According to HISS, Ag₄CoCu₄ [I4/mmm] (remark: not the ground state) has a density of states within about 0.2 eV of the Fermi energy of 0.208 states/eV per atom, a spin polarization near the Fermi level of -5.47 % and a maximum local spin moment of 1.999 μ_B.
According to r2SCAN meta-GGA, Ti₂ZnZr₂ [Cmmm] has a volumetric mass density of 5.991 g cm⁻³, a mean nearest-neighbour (NN) spacing of 2.918 Å, a lattice constant a of 4.334 Å, a lattice parameter b of 20.52 Å, a c-axis lattice parameter of 4.283 Å and a mean distance d_avg of the 12 nearest atoms from the Zn site of 2.918 Å.
At the r2SCAN+rVV10 level, AgNi2AlTe4 [I-42m] (on the lattice of AgZn2AlTe4) shows a density of states within about 0.2 eV of the Fermi energy of 0.772 states/eV per atom.
According to Stillinger-Weber (force field), Hg₃Se₅Zn₂ [Cm] (+2% uniaxial strain along [100]) has a strain energy of 2.045 meV/atom and a σ (uniaxial, tension positive) of 1.294 GPa.
According to r2SCAN meta-GGA, alpha-C₂SiTi₃ has a lattice constant a of 3.067 Å, a c-axis lattice parameter of 17.68 Å, a volumetric mass density of 4.511 g cm⁻³, a mean nearest-neighbour (NN) spacing of 2.205 Å, a d_min(Si–first shell) of 2.697 Å and a maximum distance from Si to its first-shell neighbors of 2.697 Å. Experiment gives it a = 3.07, c = 17.67 Å and a density of 4.4 g/cm³.
According to WC, Sr2LuAsO6 [C2/m] (remark: doubtful) has a mh* (harmonic average over directions) of 1.991 m_0.
At the MACE-MPA-0 (machine-learned potential) level, Fe₂Na₆O₅ [Cm] shows a volume per atom of 16 Å^3/atom.
At the DFT (PBEsol) level, HgMg₃S₅Zn [R3m] (+0.5% biaxial strain in the (11-20) plane) shows a strain energy of 0.300 meV/atom and an average in-plane stress (σxx + σyy)/2 (tensile > 0) of 0.481 GPa.
According to r2SCAN meta-GGA, AuBaP [P6̄m2] (+0.5% uniaxial strain along [0001]) has a density of states within about 0.2 eV of the Fermi energy of 0.089 states/eV per atom, a strain energy of 0.109 meV/atom and a σ (uniaxial, tension positive) of 0.401 GPa.
At the r2SCAN meta-GGA level, BaGe₇P₁₀ [P1] (on the lattice of BaSi7P10) shows a mean nearest-neighbour (NN) spacing of 2.349 Å and a mean distance d_avg of the 4 nearest atoms from the Ge site of 2.310 Å.
According to r2SCAN meta-GGA, Cd₃MgSe₂Te₂ [P3m1] has a ΔEf of -0.8 eV/atom.
At the vdW-DF-C09 level, BaPbHgO2I2 [Cm] shows a ΔEf of -1.6 eV/atom.